Calculated properties

PBE predicts that HfTa$_2$Si$_6$ (space group C222, #21) has a ΔH$_f$ of -0.5 eV atom⁻¹.